DFT results

Ag (space group Fm-3m), Al on Ag's site at the 1/2⟨110⟩ edge dislocation, Burgers vector 1/2⟨110⟩, line along ⟨112⟩, glide plane (111), one defect per 9.9 Å of line by GGA-PBEsol => Al nearest-neighbour distance at the dislocation core 2.67 angstrom, net charge of Al at the dislocation core from Löwdin population analysis -1.12 e, distance of the lowest-energy site from the dislocation core centre 5.5 angstrom, excess Voronoi cell volume at its preferred segregation site in the solute-free core -2.0 %
Hf (space group P63/mmc), Al on Hf's site at the I2 stacking fault on (0001) by r²SCAN => distance between aluminum and its closest atom, for Al on the site nearest the fault plane 3.108 angstrom, nearest-neighbor distance of Al far from the fault 3.08 angstrom, relaxation volume Ω_rel in the bulk-like region distant from the fault -7.2 Å³